Simulation summary

Compound	Symmetry	Theory	Result
HfS2	R-3m	r²SCAN	cell volume per atom 24.1 Å3/atom
Ca2 H6 Ru1	Fm-3m	PBEsol, at 300 K with vibrations	vibrationally corrected PBEsol equilibrium volume at 300 K 10.42 Å3/atom
Ac1 Au1 Se2	R-3m	r²SCAN	cell volume per atom 26.8 Å3/atom
Ba3PbS4	Pm-3m	r²SCAN+rVV10	net magnetic moment μ 0.00 Bohr magnetons per atom
double perovskite Sr2AlSbO6	-	r²SCAN	electron band mass 0.34 m₀
HfPd5	Cmmm	r²SCAN	cell volume per atom 15.6 Å3/atom
As4 Ba4 Hg1 Zn1	I222	HSE	calculated energy gap 1.02 eV
Mg1 Pb3	Immm	r²SCAN	heat of formation 0.01 eV atom⁻¹